Formula & Symmetry & Case & Functional & Remark & Result \\
\hline
the gas-phase dissociative electron attachment e⁻ + YEtCl2 → YCl2 + C2H5⁻ & - & - & PBE0-D3(BJ)//ωB97X-D3(BJ) & not checked against measurements & thermochemical threshold energy at 0 K 3.10 eV \\
amorphous SiO2 with 4.1 OH per nm² & - & N atom (in a molecule with no bond to the surface; bonded to H, N and C) of intact adsorbed benzotriazole, coverage 0.69 per nm² & PBEsol ΔSCF on r2SCAN+rVV10 geometries & not checked against measurements; one small patch, and a learned potential made the glass; the surface is metastable, as it has a lower form & core-level N 1s binding-energy shift (relative to N bonded to H, C and N in gaseous benzotriazole) 0.01 eV \\
Al(111) with 0.9 H/nm² on the terrace & - & etch step *AlH + *H → AlH2(g) (the Al is an adatom, and takes H from the terrace), lateral cell area of 1.10 nm² & RPBE//r2SCAN+rVV10 & not checked against measurements; the saddle may be that of another motion & activation barrier (from the start of the path) 0.09 eV; reverse barrier (from the adsorbed products) 0.55 eV \\
diamond cubic Si & Fd-3m & K migration by the interstitial mechanism, path: the lowest for long-range travel, charge +1 & PBEsol & the same calculation in r2SCAN missed its lab check & migration volume (positive if pressure raises the barrier) 1.4 Å³; slope of the migration barrier with tensile biaxial strain in the (001) plane -10 meV/%; slope of the migration barrier with tensile strain under uniaxial stress along [110] (minimum over orientations) -73 meV/%; slope of the migration barrier with tensile strain under uniaxial stress along [110] (maximum over orientations) 64 meV/% \\
amorphous 1:1:4 indium-gallium-zinc oxide & - & O atom (bonded to 3 In and 1 Zn; 3.16 Å from the defect) at an O vacancy holding one H (charge -1; as H on metal; the missing O was bonded to 4 Zn; nearest metals Zn at 1.5 Å, Zn at 1.7 Å, In at 2.1 Å, Zn at 2.7 Å and Zn at 3.3 Å) & HSE06 on r2SCAN geometries & such values missed their lab check; a learned potential made the glass; it may ionize in a larger cell; metals trap two of the electrons, and in HSE06 such forms are almost never as stable as charge +1 & quadrupole coupling C_Q of ¹⁷O 2.62 MHz \\
Ti2AlN & #194 & - & PBEsol on rescaled r2SCAN geometries & - & formation energy -1.29 eV per atom \\
amorphous indium zinc oxide with an atomic In:Zn ratio of 1:3 & - & Zn atom (bonded to 4 O; 3.94 Å from the defect) at an O vacancy (charge 0; the missing O was bonded to 3 In and 1 Zn; nearest metals In at 2.0 Å, In at 2.0 Å, In at 2.7 Å, Zn at 2.7 Å and Zn at 2.9 Å) & HSE06 on r2SCAN geometries & such values missed their lab check; a learned potential made the glass; it may ionize in a larger cell & quadrupole coupling C_Q of ⁶⁷Zn -12.1 MHz \\
C-type scandium oxide & - & oxygen divacancy (V_O–V_O), minimum-energy configuration at every charge state & DD-r2SCAN & not checked against measurements & relaxation volume (charge 0) 0.0 Å³; slope of the formation energy with tensile biaxial strain in the (001) plane (charge 0, minimum over orientations) -8 meV/%; slope of the formation energy with tensile biaxial strain in the (001) plane (charge 0, maximum over orientations) 13 meV/%; slope of the formation energy with tensile strain under uniaxial stress along [110] (charge 0, minimum over orientations) -19 meV/%; slope of the formation energy with tensile strain under uniaxial stress along [110] (charge 0, maximum over orientations) 13 meV/% \\
LiTi3S6 & #164 & - & r2SCAN & without dispersion, so weakly bound layers or chains may lie too far apart & lattice constant a 3.430 Å; lattice constant c 18.066 Å \\
bare W(110) & - & reaction HfCp2Me2 → Hf(C5H5)2Me* + Me* (HfCp2Me2 = bis(cyclopentadienyl)dimethylhafnium) at a full inhibitor layer of bis(dimethylamino)dimethylsilane (bound by SiMe2(NMe2)2 → SiC4H12N* + C2H6N*; 1.3 per nm²), less one molecule per cell,, 1.48 nm² cell, gas at 10 Pa & transition-state theory on r2SCAN+rVV10 & not checked against measurements; with estimated vibrations & log10 of the forward rate per site in s⁻¹, ignoring the reverse reaction (250 °C) 4.1 \\
2H-MoS2 (P63/mmc) with As on 2.08% of the S sites (7.7×10²⁰ cm⁻³) & - & bulk layered crystal, periodic array of neutral dopants, at the undoped r2SCAN+rVV10 lattice, no spin-orbit coupling & LAK on r2SCAN+rVV10 geometries & not checked against measurements & theoretical band gap of the undoped host 1.080 eV \\
polar orthorhombic (Pca21) HfO2 with Ce on 6.25% of the cation sites & - & (001) film with εxx = εyy = 0% in the film plane, one Hf30Ce2O64 SQS supercell, all polar units switched together via the tetragonal phase & HSE06 on r2SCAN+rVV10 geometries & - & theoretical band gap (at the transition state) 4.22 eV \\